r2SCAN meta-GGA gives Li2MgBr4 (Cmmm) a first-neighbor distance r(Mg–Br) of 2.67 angstrom and a first-neighbor distance r(Li–Br) of 2.74 angstrom. r2SCAN meta-GGA gives PdV2O6 (C2/c) a first-neighbor distance r(V–O) of 1.66 angstrom and a first-neighbor distance r(Pd–O) of 1.97 angstrom. r²SCAN+rVV10 gives L10 AgSbTe2 a first-neighbor distance r(Ag–Te) of 3.01 angstrom and a first-neighbor distance r(Sb–Te) of 3.01 angstrom. r²SCAN+rVV10 gives Sr2ZnAs2 (Cmc2_1) a first-neighbor distance r(Zn–As) of 2.55 angstrom and a first-neighbor distance r(Sr–As) of 3.01 angstrom. r²SCAN+rVV10 predicts that HgZn3Se4 (Pmn2_1) has a first-neighbor distance r(Zn–Se) of 2.43 angstrom and a first-neighbor distance r(Hg–Se) of 2.64 angstrom. r²SCAN+U predicts that YFeF6 (Fm-3m) has a first-neighbor distance r(Fe–F) of 1.94 angstrom and a first-neighbor distance r(Y–F) of 2.17 angstrom. r²SCAN+U predicts that CaFeO2Cl (C2/m) has a first-neighbor distance r(Fe–O) of 1.89 angstrom, a first-neighbor distance r(Ca–O) of 2.28 angstrom and a first-neighbor distance r(Ca–Cl) of 2.82 angstrom. r²SCAN+rVV10 predicts that (H3O)Cl·2H2O (Cc) has a first-neighbor distance r(O–H) of 0.98 angstrom and a first-neighbor distance r(H–Cl) of 2.00 angstrom. r2SCAN meta-GGA predicts that MgBeSn2P4 (I-4) has a first-neighbor distance r(Be–P) of 2.22 angstrom, a first-neighbor distance r(Mg–P) of 2.51 angstrom and a first-neighbor distance r(Sn–P) of 2.51 angstrom. r²SCAN+rVV10 predicts that Ge2As2Se5 (P-3m1) has a first-neighbor distance r(As–Se) of 2.63 angstrom and a first-neighbor distance r(Ge–Se) of 2.75 angstrom. r2SCAN meta-GGA predicts that BaSrHf2O6 (I-42m) has a first-neighbor distance r(Hf–O) of 2.08 angstrom, a first-neighbor distance r(Sr–O) of 2.66 angstrom and a first-neighbor distance r(Ba–O) of 2.78 angstrom. r2SCAN meta-GGA gives LaCuW2O8 (P-1) a first-neighbor distance r(W–O) of 1.75 angstrom, a first-neighbor distance r(Cu–O) of 1.86 angstrom and a first-neighbor distance r(La–O) of 2.42 angstrom. r²SCAN+rVV10 gives Cd2TeSe (P-4m2) a first-neighbor distance r(Cd–Se) of 2.67 angstrom and a first-neighbor distance r(Cd–Te) of 2.80 angstrom. r²SCAN+rVV10 gives KLaS2 (R-3m) a first-neighbor distance r(La–S) of 2.91 angstrom and a first-neighbor distance r(K–S) of 3.23 angstrom. r2SCAN meta-GGA gives ScV3O9 (C2/c) a first-neighbor distance r(V–O) of 1.65 angstrom and a first-neighbor distance r(Sc–O) of 2.09 angstrom. r²SCAN+U gives Sr4CoRe2O12 (R-3m) a first-neighbor distance r(Re–O) of 1.83 angstrom, a first-neighbor distance r(Co–O) of 2.05 angstrom and a first-neighbor distance r(Sr–O) of 2.66 angstrom. r²SCAN+rVV10 gives KAgBr3 (R-3c) a first-neighbor distance r(Ag–Br) of 2.67 angstrom and a first-neighbor distance r(K–Br) of 3.35 angstrom. r2SCAN meta-GGA predicts that SnNb3O6 (P6_3/mcm) has a first-neighbor distance r(Nb–O) of 2.09 angstrom and a first-neighbor distance r(Sn–O) of 2.54 angstrom. r2SCAN meta-GGA gives Ba2Zn2ClF7 (P2_1/m) a first-neighbor distance r(Zn–F) of 1.99 angstrom, a first-neighbor distance r(Zn–Cl) of 2.51 angstrom and a first-neighbor distance r(Ba–F) of 2.64 angstrom. r2SCAN meta-GGA predicts that reidite-type HfSiO4 has a first-neighbor distance r(Si–O) of 1.65 angstrom and a first-neighbor distance r(Hf–O) of 2.13 angstrom. r2SCAN meta-GGA predicts that AgMgGaF6 (P-31c) has a first-neighbor distance r(Ga–F) of 1.90 angstrom, a first-neighbor distance r(Mg–F) of 1.99 angstrom and a first-neighbor distance r(Ag–F) of 2.47 angstrom. r²SCAN+U gives TbCrTeO6 (P-31c) a first-neighbor distance r(Te–O) of 1.93 angstrom, a first-neighbor distance r(Cr–O) of 1.99 angstrom and a first-neighbor distance r(Tb–O) of 2.31 angstrom. r2SCAN meta-GGA predicts that CaNb3O6 (Immm) has a first-neighbor distance r(Nb–O) of 2.00 angstrom and a first-neighbor distance r(Ca–O) of 2.32 angstrom. r2SCAN meta-GGA predicts that InGaO2 (R-3m) has a first-neighbor distance r(Ga–O) of 2.00 angstrom and a first-neighbor distance r(In–O) of 2.26 angstrom.